A (010) slab of NiMg$_2$Sc (Cmcm, orthorhombic) was studied in RPBE, where its adsorption energy of atomic hydrogen at the GGA-RPBE level equals -0.63 eV.
Within RPBE, a (0001) slab of ZrTlTe$_2$ (P-3m1, trigonal) is found to have an adsorption energy of atomic hydrogen at the GGA-RPBE level of 0.61 eV.